Simulation summary

DFT-r2SCAN predicts that dilute-limit V incorporation in Hf4InN (#10) has a heat of solution of V of 0.42 eV, a heat of solution of V at saturation of 0.42 eV and a change of volume by one atom of V of -3.9 Å³.
DFT-r2SCAN gives a dilute V solute in Zr4N (Cmce) a heat of solution of V of 0.96 eV, a heat of solution of V at saturation of 0.96 eV and a change of volume by one atom of V of -7.2 Å³.
DFT-r2SCAN gives dilute-limit V incorporation in TiNb5C6 (#12) a heat of solution of V of -0.70 eV, a heat of solution of V at saturation of 0.51 eV and a change of volume by one atom of V of -3.7 Å³.
DFT-r2SCAN predicts that dilute-limit V incorporation in Zr2TaC2 (#15) has a heat of solution of V of 0.41 eV, a heat of solution of V at saturation of 0.56 eV and a change of volume by one atom of V of -3.5 Å³.
DFT-r2SCAN predicts that dilute-limit V incorporation in Zr4GaC3 (#194) has a heat of solution of V of -0.10 eV, a heat of solution of V at saturation of 0.53 eV and a change of volume by one atom of V of -9.0 Å³.
DFT-r2SCAN predicts that dilute-limit V incorporation in SnGe3 (#115) has a heat of solution of V of 1.36 eV, a heat of solution of V at saturation of 2.04 eV and a change of volume by one atom of V of 2.0 Å³.
DFT-r2SCAN gives dilute-limit V incorporation in TiTa3C4 (#221) a heat of solution of V of -0.87 eV, a heat of solution of V at saturation of 0.34 eV and a change of volume by one atom of V of -1.2 Å³.
DFT-r2SCAN predicts that a dilute V solute in WRu3 (P63/mmc) has a heat of solution of V of -0.15 eV, a heat of solution of V at saturation of 0.53 eV and a change of volume by one atom of V of -2.2 Å³.
DFT-r2SCAN gives dilute-limit V incorporation in Al2Ti5N3 (#166) a heat of solution of V of -0.16 eV, a heat of solution of V at saturation of 0.17 eV and a change of volume by one atom of V of -3.0 Å³.
DFT-r2SCAN predicts that dilute-limit V incorporation in Hf3InN (#63) has a heat of solution of V of 0.35 eV, a heat of solution of V at saturation of 0.35 eV and a change of volume by one atom of V of -4.3 Å³.
DFT-r2SCAN gives dilute-limit V incorporation in eta-Hf3N2 (#166) a heat of solution of V of 0.72 eV, a heat of solution of V at saturation of 0.98 eV and a change of volume by one atom of V of -5.3 Å³.
DFT-r2SCAN predicts that dilute-limit V incorporation in Ti3SiN (#63) has a heat of solution of V of -0.22 eV, a heat of solution of V at saturation of 0.34 eV and a change of volume by one atom of V of -3.3 Å³.
DFT-r2SCAN gives dilute-limit V incorporation in Rh7Ir3 (#12) a heat of solution of V of -1.87 eV, a heat of solution of V at saturation of 0.16 eV and a change of volume by one atom of V of -0.9 Å³.
DFT-r2SCAN predicts that a dilute V solute in Ta5Au (Cmmm) has a heat of solution of V of -0.35 eV, a heat of solution of V at saturation of -0.16 eV and a change of volume by one atom of V of -2.9 Å³.
DFT-PBEsol gives dilute-limit V incorporation in NbSi (#63) a heat of solution of V of -0.29 eV, a heat of solution of V at saturation of 0.53 eV and a change of volume by one atom of V of -3.6 Å³.
DFT-r2SCAN predicts that dilute-limit V incorporation in Nb3B4 (#71) has a heat of solution of V of -0.99 eV, a heat of solution of V at saturation of 0.30 eV and a change of volume by one atom of V of -4.2 Å³.
DFT-r2SCAN predicts that a dilute V solute in NiIr3 (I4/mmm) has a heat of solution of V of -1.96 eV, a heat of solution of V at saturation of 0.26 eV and a change of volume by one atom of V of 1.5 Å³.